Calculated properties

We ran r2SCAN + Boltzmann transport with a constant mean free path on alpha-strontium disilicide (r2SCAN structure) (remark: this method missed its lab check; its Fermi surface is small, so slight doping could change this greatly; it has a gap, or nearly one, in some functional, so may be no metal) and found that its 295 K ordinary Hall coeff. (low field, − for electrons, + for holes) is 237 ×10⁻¹⁰ m³/C.

When the reaction of adsorbed Ti(CH3)Cl3 with adsorbed AlH2 to give adsorbed Ti(CH3)Cl2 and adsorbed AlH2Cl on Al-terminated γ-TiAl(110) is calculated with harmonic transition-state theory on optB88-vdW//rev-vdW-DF2 (remark: the same calculation in rev-vdW-DF2 missed its lab check on barriers; a bond is so stretched that an adsorbate may be little more than its pieces), the common logarithm of the rate constant of the back reaction in s⁻¹ per site, at 300 °C and unit coverages is 9.3.

When the gas-phase oxidative addition Ir(MeCp) + CH4 → IrH(MeCp)(CH3) is calculated with PBE0-D3(BJ)//ωB97X-D3(BJ) (remark: the same calculation in ωB97M-V missed its lab check on activation energies; a lower saddle may exist; one step's saddle wasn't found in DFT; strong spin-orbit coupling is left out), the H(TS) − ΣH(isolated starting reactants) at 298 K for step 2 of 2 on the singlet path is -45.7 kJ mol⁻¹.

When one CO molecule on free-standing pristine graphene is calculated with r2SCAN+rVV10 (remark: r2SCAN+rVV10 missed its lab check on the few such cases measured), the physisorption energy (negative if bound) is -0.130 eV.

We ran HSE06 on r2SCAN geometries on interstitial H (charge 0; as unbonded H; nearest metals Ga at 2.2 Å, Ga at 2.9 Å, Ga at 3.0 Å, Ga at 3.1 Å and Ga at 3.1 Å) in a-In-Ga-O (cation ratio In:Ga = 1:5) (remark: not checked against measurements; a learned potential made the glass; this form is never the stable one in HSE06) and found that its standard deviation of the full EPR spectrum due to In, Ga and H hyperfine splittings is 23.0 mT, its standard deviation of the full EPR spectrum due to In, Ga and H hyperfine splittings excluding the largest-contributing nucleus is 4.3 mT and its spin participation number divided by the number of atoms in the cell (N ≈ 180) is 0.014.

We ran RPBE//rev-vdW-DF2 on the reaction CH2CCHCH* → C2H2* + CH2C* on Ir(111) (remark: not checked against measurements) and found that its ΔE of reaction with adsorbates at infinite separation is -0.33 eV.

We ran LAK on r2SCAN geometries on an In atom (bonded to 5 O; 2.63 Å from the defect) at interstitial H (charge +1; as a hydroxyl; nearest metals In at 2.6 Å, In at 2.7 Å, Zn at 3.0 Å, Zn at 3.6 Å and Zn at 3.8 Å) in amorphous InGaZnO4 of low density (4.75 g/cm³) (remark: such values missed their lab check, which had only other elements; a learned potential made the glass) and found that its indium-115 quadrupolar coupling C_Q is 316 MHz.

When an O atom (bonded to 3 Zn; 2.97 Å from the defect) at an O vacancy holding two H (charge +2; as one H on metal and a hydroxyl; the missing O was bonded to 2 Ga and 1 Zn; nearest metals Ga at 1.7 Å, Ga at 2.1 Å, Zn at 2.2 Å, Zn at 3.3 Å and Zn at 3.5 Å) in amorphous Ga-Zn oxide (Ga:Zn = 1:1) is calculated with DFT (r2SCAN) (remark: such values missed their lab check; a learned potential made the glass), the ¹⁷O C_Q is 4.80 MHz and the quadrupolar asymmetry is 0.25.

We ran DFT (r2SCAN) on the point defect N_F in calcium difluoride in Fm-3m (remark: the spin is unsure) and found that its number of unpaired electrons in the +3 charge state is 1, its number of unpaired electrons in the +2 charge state is 0.0, its number of unpaired electrons in the +1 charge state is 1, its number of unpaired electrons in the 0 charge state is 2, its number of unpaired electrons in the -1 charge state is 1 and its number of unpaired electrons in the -2 charge state is 0.0.

When an O atom (bonded to 1 In, 1 Ga and 1 Zn; 3.19 Å from the defect) at an O vacancy holding one H (charge +1; as H on metal; the missing O was bonded to 2 In, 1 Ga and 1 Zn; nearest metals In at 2.1 Å, In at 2.2 Å, Ga at 2.2 Å, Zn at 2.6 Å and Zn at 3.6 Å) in a-InGaZnO (In:Ga:Zn = 1:3:2) is calculated with DFT (r2SCAN) (remark: not checked against measurements; a learned potential made the glass; without the cell's charged background, about 0.2 eV higher per unit of positive charge; with the core hole its sign may differ), the initial-state contribution to the O 1s binding energy shift from the average over O atoms in the defect-free film is -0.17 eV and the initial-state O 1s core-level shift (CLS) from the same atom's binding energy in the pristine structure is 0.09 eV.

When the point defect Sc_Si in 4H-carborundum in P63mc (on the 2a site with 4 C neighbours at a mean 1.88 Å, in the growth that favours it most, with chemical potentials relative to the elements of -1.22 eV for Sc and -0.53 eV for Si) is calculated with r2SCAN with HSE06 band edges (remark: not checked against measurements), the E_form at the VBM (q = -1) is 4.09 eV and the E_form (EF at midgap) is 2.52 eV.

When cleavage of iodine from surface-bound SiH3I, with SiH3 and I both staying adsorbed, on tetragonal WSi2(112) terminated by silicon is calculated with harmonic transition-state theory on RPBE//rev-vdW-DF2 (remark: the reactant is unbound in this method, so this means little), the log10 of the forward rate coefficient in s⁻¹ at 200 °C is 9.8, the log10 of the forward rate coefficient in s⁻¹ at 300 °C is 10.1 and the log10 of the forward rate coefficient in s⁻¹ at 400 °C is 10.4.

When the cleavage of the Si–O bond by aqueous H2F3⁻ in the Si(OSiH3)(OH)2-OSiH3 cluster model of SiO2 (3 further explicit waters, etchant at 1 mol/L, associative path) is calculated with ωB97M-V/SMD//B3LYP-D4 (remark: this method missed its lab check), the Gibbs free energy of the reactant complex relative to the separated reactants at 25 °C is 11.0 kJ mol⁻¹, the free energy of the Si–F bond-forming transition state TS1 relative to the isolated reactants at 25 °C is 48.3 kJ mol⁻¹, the relative Gibbs energy of the intermediate adduct (25 °C, separated reactants taken as zero) is 30.0 kJ mol⁻¹, the Gibbs free energy of TS2 (Si–O bond cleavage with 2 H transfers) relative to the separated reactants at 25 °C is 37.6 kJ mol⁻¹ and the relative Gibbs energy of the post-reaction complex (25 °C, separated reactants as zero) is 12.8 kJ mol⁻¹.

When Nb-substituted 2H-WS2 (P63/mmc, 3.12% of W replaced, N_Nb = 5.7×10²⁰ cm⁻³) (bulk layered crystal, periodic array of neutral dopants, at the undoped r2SCAN+rVV10 lattice, no spin-orbit coupling) is calculated with HSE06 on r2SCAN+rVV10 geometries (remark: not checked against measurements), the ratio of doped to pristine band group velocity at the Fermi level, with supercell folding corrected for is 1.02, the band-unfolding weight on the Fermi surface is 85 %, the Nb character of the band at the Fermi surface is 6.0 % and the pre-doping band weight on the replaced atom at EF is 2.1 %.

We ran ωB97M-V/SMD//B3LYP-D4 with 12 explicit outer waters on [Ca(NO3)(H2O)6]⁺ dissolved in water (dodecahedral, singlet, ligand bound by 2 O; ligand, in any protonation state: nitrate) and found that its total IAO charge on the outer water molecules is 0.43 e.

We ran r2SCAN+rVV10//rev-vdW-DF2 on the reaction 12 TiAl(s) + Al(CH3)2Cl(g) → 13/2 TiAl2(s) + 1/2 TiCl2(s) + 3 TiH2(s) + 2 TiC(s) (remark: this method missed its lab check, putting depositions too far uphill) and found that its electronic energy of reaction is -7.45 eV, its reaction free energy ΔG(T = 200 °C, pi = 1 bar for each gas) is -6.08 eV, its reaction free energy ΔG(T = 300 °C, pi = 1 bar for each gas) is -5.72 eV and its reaction free energy ΔG(T = 400 °C, pi = 1 bar for each gas) is -5.37 eV.

When layered hexagonal GaN doped with 8.33 cat% B, held flat (clamped to the wurtzite phase's (0001) plane at -2% biaxial strain, one quasi-random Ga44B4N48 cell) is calculated with r2SCAN+rVV10, the Ga effective coordination number is 3.2, the mean bond length around Ga is 1.844 Å, the B effective coordination number is 3.0, the mean bond length around B is 1.464 Å, the N effective coordination number is 2.7 and the mean bond length around N is 1.756 Å.

We ran DFT (PBEsol) on a rutile TiO2/SnO2 (001) superlattice (2 and 1 cation planes in turn, stress-free, space group P21/c, the ideal rutile cell's axes a ≤ b) (remark: the same calculation in PBEsol on the r2SCAN+rVV10 structure missed its lab check; the rutile cell can't hold a distortion that may lower it) and found that its optical dielectric constant along the a axis is 5.98, its b-axis optical permittivity is 6.12 and its cc component of the high-frequency dielectric tensor ε∞ is 6.96.

When (1,3-cyclohexadiene)(p-cymene)ruthenium adsorbed on a full inhibitor layer of acetic acid (bound by AcOH + NH2* → C2H3O2* + NH3; 4.3 per nm²), less one molecule per cell, on amorphous Si3N4 surface with 4.3 NH2 nm⁻² and 4.3 NH nm⁻² (1.16 nm² cell) is calculated with r2SCAN+rVV10 (remark: not checked against measurements; one patch of a glass that a learned potential made; the slab has a lower form), the molecular adsorption energy, E(surface + molecule) − E(surface) − E(molecule) is -1.07 eV.

When the reaction Rh(EtCp)(cod)* → Rh(cyclo[C(CHCH3)CHCHCHCH])(cod)* + H* on Rh(111) (cod: 1,5-cyclooctadiene) is calculated with rev-vdW-DF2, the d(C–H) at the transition state for the bond being cleaved is 1.43 Å, the magnitude of the TS imaginary frequency with the slab atoms held fixed is 786 cm^-1, the net QTAIM charge on the adsorbate in the transition state is 0.14 e and the zero-point vibrational energy correction to the forward reaction barrier is -0.15 eV.

When one Sn atom on free-standing monolayer h-BN with a four-atom hole (one N and its three neighbours) whose 6 rim atoms are replaced by O is calculated with RPBE on r2SCAN+rVV10 geometries (remark: not checked against measurements; assumes that the spin changes freely), the through-sheet diffusion barrier from where the atom lands is 1.61 eV.

We ran hybrid DFT (HSE06) on the point defect Ba_Zr in zirconium oxide in P42/nmc (with the pure elements as reservoirs) (remark: a hybrid suits this metal reservoir poorly; not checked against measurements) and found that its E_form (EF at midgap) is 5.75 eV, its defect charge state q (EF at midgap) is -2 e, its E_form at the VBM (q = 0) is 7.81 eV and its E_form at the VBM (q = -2) is 11.49 eV.

When the gas-phase ion-pair formation e⁻ + Sr(OH)2 → Sr(OH)⁺ + OH⁻ + e⁻ is calculated with PBE0-D3(BJ)//ωB97X-D3(BJ) (remark: not checked against measurements), the thermochemical threshold at 0 K is 7.78 eV.

We ran DLPNO-CCSD(T)/CBS//B3LYP-D4 plus ωB97M-V/SMD solvation with no outer waters on [In(H2O)6]³⁺(aq) + C4H5NO4²⁻(aq) ⇌ [In(C4H5NO4)(H2O)4]⁺(aq) + 2 H2O (ligand, in any protonation state: iminodiacetate) (remark: the same calculation in ωB97M-V/SMD missed its lab check; the method's mean absolute error on like measurements is 9.5 log units) and found that its log₁₀ K_bind (25 °C) is 30.9.

When the gas-phase dissociative ionization e⁻ + SiMe3Et → SiMe3⁺ + C2H5 + 2 e⁻ is calculated with ωB97M-V//ωB97X-D3(BJ) (remark: not checked against measurements), the thermochemical threshold at 0 K is 9.88 eV.

When the gas-phase dissociative electron attachment e⁻ + IrCp(C2Me2)(CO) → Ir(C2Me2)(CO) + Cp⁻ (C2Me2: 2-butyne) is calculated with PBE0-D3(BJ)//ωB97X-D3(BJ) (remark: not checked against measurements), the thermochemical threshold at 0 K is 2.00 eV.

When the reaction Ga* + F* + CH3COOH(g) → Ga(CH3COO)* + HF(g) at a top Ga atom (originally bonded to 3 F and 2 O) on fluorinated β-Ga2O3(010) with 11.6×10¹⁴ F/cm² (1.37 nm² cell) is calculated with ωB97M-V//r2SCAN+rVV10 (remark: not checked against measurements; the surface is metastable, as it has a lower form), the energy of reaction for ligand uptake is -1.19 eV.

When Be-substituted rocksalt MgO (2 Be_Mg per 16-f.u. cell) (one quasi-random cell, (111) film at +2% biaxial strain, space group P1, pseudocubic axes a ≤ b ≤ c, single domain at 0 K and fixed strain) is calculated with r2SCAN+rVV10 with PBEsol's Born charges and ε∞ (remark: not checked against measurements; r2SCAN+rVV10 misses the rise in permittivity seen in real (Be,Mg)O films), the effective out-of-plane k value over ±1 MV/cm is 10.1, the induced OOP polarization at 1 MV/cm (dielectrically stiffer sense) is 0.81 μC/cm² and the capacitive energy density at 1 MV/cm (E ⊥ film plane, stiffer bias direction) is 0.40 J/cm³.

We ran HSE06 on r2SCAN geometries on an O atom (bonded to 1 In and 2 Ga; 3.64 Å from the defect) at interstitial H (charge -1; as a hydroxyl; nearest metals Ga at 2.3 Å, Zn at 2.3 Å, In at 2.6 Å, Ga at 2.8 Å and Ga at 3.0 Å) in a-InGaZnO (In:Ga:Zn = 1:2:1) (remark: such values missed their lab check; a learned potential made the glass; it may ionize in a larger cell; metals trap two of the electrons, and in HSE06 such forms are almost never as stable as charge +1) and found that its ¹⁷O C_Q is 4.06 MHz.

When a surface Ru atom (bonded to 6 Al and 4 Ru, and to 2 Br of the adsorbate; 0.3 Å above the adsorbate-free surface's top heavy atom) beside reacted SiBr4 (split into BrSi (on Ru), 2 × Br (on Al and Ru) and Br (on Ru)) on clean RuAl(110) (coverage 1.00 per nm²) is calculated with r2SCAN ΔSCF on r2SCAN+rVV10 geometries (remark: its lab check passed, but had no case like this; other products may be lower), the Ru 3d5/2 core-level shift with respect to the substrate line is 0.26 eV, the initial-state contribution to the Ru 3d5/2 core-level shift relative to the substrate peak is 0.43 eV and the relaxation contribution to the Ru 3d5/2 chemical shift with respect to the substrate peak is -0.17 eV.

We ran LAK on ScCu4In in F-43m (r2SCAN structure) and found that its ρ₀λ figure of merit in the constant-mean-free-path approximation is 112 ×10⁻¹⁶ Ω m².

We ran r2SCAN+rVV10 on BaZrO3 perovskite ((001) film at +2% biaxial strain, space group Fmmm, pseudocubic axes a ≤ b) (remark: not checked against measurements) and found that its cell parameter a is 4.278 Å, its b-axis lattice constant is 4.278 Å, its unit-cell edge length c is 4.150 Å, its V/f.u. is 75.94 Å^3 and its average bond angle at anions shared by neighboring octahedra is 175.9 °.